DFT results

Compound & Space group & System & Method & Remark & Result \\
\hline
1T-titanium(IV) selenide & - & neutral point defect O_i, 27-atom cell, Ti-rich growth conditions & MACE-MPA-0 (machine-learned potential) & doubtful: it includes the strain energy of another functional's geometry & defect formation energy -0.97 eV \\
Ga3PAsSb & Imm2 & (010) surface, 6.1 Å slab & HSE06 & - & calculated band gap 0.00 eV \\
MoWS2Se2 & P3m1 & point defect Te_S (next to 3 Mo), 1/8 substitution & GGA-PBE & doubtful: it includes the strain energy of another functional's geometry & substitution energy 0.88 eV \\
SrPbZrHfO6 & I-4 & - & SevenNet-0 (machine-learned potential) & - & highest Gamma-point phonon wavenumber of the calculated cell 778.4 1/cm \\